Task: estimate the DFT-PBEsol result for GeSi3TiZr in C2, monoclinic (+3.6% uniaxial strain along [001]).
Answer: volume per atom 15.8 Å3/atom

Task: estimate the PBEsol+SOC result for AsCdGdO in P4/nmm, tetragonal (-0.8% biaxial strain in the (001) plane).
Answer: net spin moment 1.74 μ_B/atom